Calculated properties

atomic I adsorbed on Si-terminated TaSi2(10-12) | rev-vdW-DF2 (remark: the surface itself rearranges) | adsorption zero-point energy difference, adsorbed minus free state: 0.02 eV | net QTAIM charge on the adsorbate: -0.39 e | ΔΦ upon adsorption (1 adsorbate per 1.53 nm²): -0.18 eV | upper end of the adsorbate's harmonic vibrational spectrum: 114 cm-1
a free-standing (001) film of 2 cation layers cut from polar orthorhombic (Pca21) Hf0.5Zr0.5O2, polar axis c, Hf and Zr in alternate planes, with 1 × (OH⁻ added on the positive face and H⁺ added on the negative face) per 26 Å² cell | one-shot HSE06 on r2SCAN+rVV10 orbitals and geometries (remark: not checked against measurements; it may have no barrier to the lower form; sensitive to the arrangement of H; only metastable; the k-mesh can miss a band edge) | electron affinity from the bulk CBM at the positive polar surface: 1.91 eV | electron affinity (EA) based on the bulk conduction band edge, on the face with negative polarisation charge: 1.53 eV